DFT results

melt-quenched amorphous InGaZnO$_{4}$ (quench rate 3 K/ps), O atom (bonded to 1 In, 1 Ga and 1 Zn; 3.46 Å from the defect) at an O vacancy holding two H (charge 0; as two H on metals; the missing O was bonded to 2 In and 1 Ga; nearest metals Ga at 1.9 Å, In at 2.0 Å, In at 2.5 Å, Zn at 3.1 Å and Ga at 3.4 Å) by HSE06 on r2SCAN geometries (remark: such values missed their lab check; a learned potential made the glass) => C_Q(¹⁷O) 3.63 MHz